orthorhombic Sc3IrO7 (No. 20) by r2SCAN -> m_e* along c 2.4 m_e, electron effective mass along [010] 2.5 m_e, effective mass of electrons along the crystallographic a axis 6.2 m_e